Calculated properties

[rMS-RPBEl] HfWCr4 (F-43m), Cr-site Cu (Cu_Cr), site fraction 1/16: mean density of states in a window of roughly ±0.4 eV centred on EF = 0.909 states/eV per atom